Computed values

compound	space group	functional	volume per atom [Å^3/atom]
In2GaAlSb3As	Pm, no. 6	PET-OMAD-S (machine-learned potential)	30.0
Na3As2PH18	P-3m1	GGA-PBE	9.3
Nb8As5P3	P1, no. 1	GGA-PBE	17.1
PbSrTi2O6	P4/mmm, no. 123	MACE-MPA-0+D3(BJ) (machine-learned potential)	12.2